Simulation summary

HISS predicts that a RbTlS(11-20) slab [#156] (film thickness 4.3 Å) has an E_vac − E_CBM of 1.52 eV. DFT-HSE06 gives the (010) surface of SrSiO3 [Pna21] (5.6 Å film) an E_vac − E_CBM of 1.24 eV.